We ran r2SCAN meta-GGA on ordered In₀.₅Al₀.₅N (space group R3̄m) (-0.8% (112̄0) biaxial strain) and found that its energy difference ΔE with respect to the unstrained lattice is 2.250 meV per atom and its average in-plane stress (tensile positive) is -4.089 GPa.

Experiment gives MgTe (F-43m) a = 6.42 Å (zincblende). Experiment gives MgTe (wurtzite, P63mc) a density of 3.85 g/cm³. We ran r2SCAN meta-GGA on zinc blende MgTe and found that its lattice constant a is 6.461 Å, its density is 3.742 g cm⁻³, its avg. NN distance r_NN is 2.798 Å, its shortest Te–X distance (X in the first shell) is 2.798 Å and its longest Te bond length in the first coordination shell is 2.798 Å.

When AlSiTe (space group C2/m) is calculated with r2SCAN+rVV10, the volume per atom is 27.1 Å³ per atom.

When Cd2Mg2SSe3 (space group P3m1) is calculated with DFT (PBEsol), the volume per atom is 26.2 Å³ per atom.

We ran r2SCAN meta-GGA on AgAuBeGeS₄ (space group I4̄) and found that its conduction-band effective mass is 0.19 m_0.

When Sb2SO6 (space group C2/c) (-2.25% biaxial strain in the (010) plane) is calculated with DFT (PBEsol), the volume per atom is 13.1 Å³ per atom.

We ran HSE06 hybrid DFT on Cd₃HgSe₆Zn₂ (space group P3m1) and found that its calculated minimum direct band gap is 1.174 eV.

We ran DFT (PBEsol) on Ge₂Sc (space group Cmcm) (uniaxial [001] strain of +3.6%) and found that its lowest zone-centre optic mode frequency (negative when imaginary) is 82.43 1/cm.

We ran DFT (PBEsol) on Al₃Pd₂RuZr₃ (space group P6̄2m) (remark: without LO-TO splitting) and found that its top zone-centre optical mode is 378 1/cm.

In experiments on unstrained MnRh (tetragonal CuAu (L1_0) type, P4/mmm), the ordered moment is 2.3 μB (for Mn, 77 K, neutron diffraction). When CsCl-type MnRh (+1.6% (110) biaxial strain) is calculated with r2SCAN meta-GGA, the DOS near E_F (about ±0.2 eV) is 0.876 states/eV per atom, the average v_F is 3.903 10⁵ m/s, the spin polarization P close to the Fermi level is 62.89 %, the max. atomic spin moment m_s is 3.806 μB, the energy difference ΔE with respect to the unstrained lattice is 7.291 meV per atom and the average in-plane stress (tensile positive) is 4.785 GPa.

We ran HSE06 hybrid DFT on Ta₅W (space group Cmmm) and found that its volume per atom is 17.7 Å³ per atom.

We ran r2SCAN meta-GGA on ordered AlAs₀.₂₅Sb₀.₇₅ (space group Amm2) and found that its harmonic mean of the directional hole effective masses is 0.216 m_0.

When AuPd (space group Pmmn) (lattice parameters set to AuCu values) is calculated with HSE12s (remark: doubtful: it relaxed to a cell whose proportions differ from the given one's by over 8%), the calculated E_gap is 0.00 eV.

When Ge₄Pb₃S₃Se₄ (space group R3m) is calculated with SevenNet-l3i5 (machine-learned potential), the E_form is -0.33 eV per atom.

We ran optB86b-vdW on AlMg₃Sc₄ (space group P4/mmm) and found that its DOS near E_F (about ±0.2 eV) is 0.988 states/eV per atom.

When BeTe₂Zn (space group Pmc2₁) is calculated with optB88-vdW, the E_form is -0.42 eV per atom.